First-principles data

When SrGd2PtO5 (#127) is calculated with r2SCAN, the O 2p orbital occupancy per atom is 5.0 and the centroid of the occupied O 2p PDOS (E_VBM = 0) is -3.23 eV.
We ran r2SCAN on ScIr3Al2 (#123) and found that its magnitude of the Al quadrupole coupling constant is 1.55 MHz and its frequency of the uppermost Al NQR line is 0.466 MHz.
We ran r2SCAN on MgZnPdF6 (#163) and found that its net magnetic moment μ is 0.00 μ_B/atom.
When Li4FeSbTe2O12 (#1) is calculated with r2SCAN+U, the spacing between the uppermost valence band and the next one of like spin is 0.09 eV.
When CaPt2Si2 (#129) is calculated with r2SCAN, the width of the hyperbolic region is 0.16 eV and the average imaginary part of the interband relative permittivity (800–2500 nm) is 42.
We ran r2SCAN on ZrTiIr2Bi2 (#6) and found that its energy separation between the two highest valence bands is 0.00 eV.
When Na2C2O4N8·3H2O (#5) is calculated with r2SCAN, the C 2p orbital occupancy per atom is 2.0, the centroid of the occupied C 2p PDOS (E_VBM = 0) is -6.99 eV, the O 2p orbital occupancy per atom is 4.7, the centroid of the occupied O 2p PDOS (E_VBM = 0) is -3.90 eV, the N 2p orbital occupancy per atom is 2.9 and the centroid of the occupied N 2p PDOS (E_VBM = 0) is -5.01 eV.
We ran r2SCAN+U+rVV10 on gamma-iron(III) oxyhydroxide (#36) and found that its me* along a is 1.2 m₀ and its me* along b is 32 m₀.